{"formula": "HfNiSi3(100) slab", "sg": "No. 65", "case": "7.7 Å film", "xc": "vdW-DF2", "E_vac − EF [eV]": 4.79}
{"formula": "NpCu2Ge2", "sg": "No. 139", "xc": "DFT (PBEsol)", "lattice parameter along the a axis [angstrom]": 3.994, "c-axis length [angstrom]": 10.22, "density ρ [g/cm3]": 10.37, "average distance from each atom to its closest neighbor [angstrom]": 2.536, "smallest interatomic separation [angstrom]": 2.400}
{"formula": "Ag4Cu5", "case": "film with its surfaces parallel to the (001) planes, about 12 Å thick ({531} on the underlying cubic axes), with Al for the outermost Ag", "xc": "HSE06 hybrid DFT", "density of electronic states g(E) within roughly 0.2 eV on either side of the Fermi level [states/eV per atom]": 0.276}
{"formula": "TiNb2Mo3(010) slab", "sg": "No. 38", "case": "9.1 Å film", "xc": "r2SCAN meta-GGA", "density of electronic states g(E) within roughly 0.2 eV on either side of the Fermi level [states/eV per atom]": 0.985}
{"formula": "FeCoSi", "sg": "No. 62", "xc": "MACE-MPA-0 (machine-learned potential)", "mean atomic volume [Å³ per atom]": 11.0}
{"formula": "TiSnTaSe6", "sg": "No. 156", "case": "aluminum replacing tin, 1 in 4", "xc": "optB88-vdW", "remark": "doubtful: it includes the strain energy of another functional's geometry", "energy of substitution [eV]": -1.34}
{"formula": "MnHfF6(10-10) slab", "sg": "No. 148", "case": "6.7 Å film", "xc": "DFT (PBEsol)", "net magnetization [μB/atom]": 0.62}
{"formula": "Cu2Bi2O2SSe", "sg": "No. 99", "xc": "MACE-MPA-0+D3(BJ) (machine-learned potential)", "formation energy per atom [eV per atom]": -0.83}
{"formula": "SrMgGa4", "sg": "P-6m2", "case": "(11-20) surface, 4.4 Å film", "xc": "DFT (PBEsol)", "remark": "doubtful", "density of electronic states g(E) within roughly 0.2 eV on either side of the Fermi level [states/eV per atom]": 0.772}
{"formula": "Si3CGe2", "sg": "No. 20", "case": "neutral carbon-on-silicon antisite (next to 1 C), 24-atom cell", "xc": "HSE06 hybrid DFT", "calculated widest band gap in the vicinity of the Fermi level [eV]": 0.852, "calculated ε(lowest unoccupied) − ε(highest occupied) [eV]": 0.852}
{"formula": "NbFe2", "sg": "No. 227", "case": "neutral vacancy on the niobium sublattice, 24-atom cell, Fe-rich", "xc": "BEEF-vdW", "remark": "doubtful: it includes the strain energy of another functional's geometry", "energy of formation [eV]": 2.50}
{"formula": "BaMoSbO6", "sg": "No. 149", "case": "neutral native oxygen interstitial, 27-atom cell, from the pure elements", "xc": "SCAN", "remark": "doubtful: it includes the strain energy of another functional's geometry", "energy of formation [eV]": -0.79}
{"formula": "Bi3AsTe3(010) slab", "sg": "No. 11", "case": "10.8 Å film", "xc": "DFT (PBEsol)", "average distance from each atom to its closest neighbor [angstrom]": 2.907, "z_max − z_min of the slab's atomic positions [angstrom]": 8.628, "smallest interatomic separation [angstrom]": 2.806}
{"formula": "Mg14ZnGa", "sg": "No. 187", "case": "neutral vacancy on the magnesium sublattice (next to 1 Ga, 10 Mg and 1 Zn), 48-atom cell", "xc": "HSE06 hybrid DFT", "remark": "doubtful", "density of electronic states g(E) within roughly 0.4 eV on either side of the Fermi level [states/eV per atom]": 0.309}
{"formula": "Mg2Ni3Si Laves phase", "case": "neutral interstitial nitrogen atom, 24-atom cell", "xc": "DFT (PBEsol)", "density of electronic states g(E) within roughly 0.4 eV on either side of the Fermi level [states/eV per atom]": 0.461}
{"formula": "MgCd2ZnO4", "sg": "No. 10", "case": "neutral vacancy on the zinc sublattice, 32-atom cell, from the pure elements", "xc": "LAK", "remark": "doubtful: it includes the strain energy of another functional's geometry", "energy of formation [eV]": 5.11}